{"compound": "Hf2Al3", "space_group": "Fdd2", "system": "r2SCAN structure, axes c < a < b", "method": "r2SCAN + SOC", "ballistic conductance per area (across the (111) plane) [×10¹⁵ S/m²]": 0.446}
{"compound": "a-SiO2 with an OH site density of 4.1 sites/nm²", "system": "reaction [C4H9O3P]H* + Hf(OtBu)4 → [C4H9O3P]Hf(OtBu)3* + tBuOH (Hf(OtBu)4 = tetrakis(tert-butoxo)hafnium) at a full inhibitor layer of butylphosphonic acid (bound by BuPO3H2 + OH* → PC4H10O3* + H2O; 3.4 per nm²), 1.45 nm² cell", "method": "HSE06-D3(BJ)//r2SCAN+rVV10", "remark": "not checked against measurements; a chelated product may be lower; one patch of a glass that a learned potential made; the slab has a lower form", "reaction energy (from the separated reactants to the adsorbed products) [eV]": -0.45, "reaction energy (from the separated reactants to the separated products) [eV]": -0.96}
{"compound": "SiC", "space_group": "P63mc", "system": "stacking fault (2,3) on (0001), 6H polytype, Zhdanov numbers counted towards the Si face", "method": "r²SCAN", "remark": "not checked against measurements", "fault energy [mJ/m²]": 1.6}
{"compound": "gas-phase reaction AgCl(C2Me2) → AgCl + butyne", "system": "C2Me2: 2-butyne, butyne: 2-butyne", "method": "ωB97M(2)//PBE0-D3(BJ)", "remark": "not checked against measurements", "bond dissociation enthalpy at 298 K [kJ/mol]": 119.9}